First-principles data

monoclinic ordered ZnS0.5Se0.5 (space group #8), substitutional tellurium impurity at the sulfur site (TeS) (site 1 of 3), site fraction 1/9 by r2SCAN meta-GGA -> energy of substitution 1.04 eV
orthorhombic CaIrPtSi2 (space group #67), substitutional silver impurity at the iridium site (AgIr), site fraction 1/6 by r2SCAN meta-GGA (remark: doubtful) -> energy of substitution 2.22 eV
Cu3Si (space group C2/m), Bi substituting for Si, 1 in 8 by DFT (PBEsol) -> energy of substitution 1.94 eV
monoclinic ordered Cd0.5Zn0.5Te (space group #5), substitutional aluminum impurity at the cadmium site (AlCd) (site 2 of 3), site fraction 1/9 by SG4 (remark: doubtful) -> energy of substitution 0.95 eV
c-Zr3N4 (space group I-43d), Pb substituting for Zr, 1 in 12 by r2SCAN meta-GGA -> energy of substitution 7.74 eV
rhombohedral PtTe (space group #166), substitutional chlorine impurity at the tellurium site (ClTe), site fraction 1/14 by HSE06+D3(BJ) -> energy of substitution 0.73 eV
Hf2Nb2WC5 (space group R3m), Ge substituting for C (next to 6 Hf), 1 in 20 by DFT-LDA (remark: doubtful: it includes the strain energy of another functional's geometry) -> energy of substitution 4.07 eV
BiSb3Te3 (space group C2/m), Se substituting for Te (next to 3 Sb), 1 in 18 by rVV10 -> energy of substitution -0.13 eV
tetragonal VRh3Ga2 (space group #123), substitutional indium impurity at the gallium site (In_Ga), site fraction 1/8 by HSE06 hybrid DFT -> energy of substitution 1.12 eV
monoclinic Mg3Zn5Se4Te4 (space group #6), substitutional iodine impurity at the tellurium site (ITe) (site 3 of 4), site fraction 1/8 by r2SCAN+rVV10 (remark: doubtful: it includes the strain energy of another functional's geometry) -> energy of substitution 1.14 eV
tetragonal BaIrGe3 (space group #107), substitutional silicon impurity at the germanium site (SiGe) (4-fold site), site fraction 1/15 by r2SCAN meta-GGA -> energy of substitution -0.02 eV
trigonal Mg2SiO4 (space group #164), substitutional palladium impurity at the magnesium site (PdMg) (site 1 of 2), site fraction 1/8 by HSE06 hybrid DFT -> energy of substitution 5.54 eV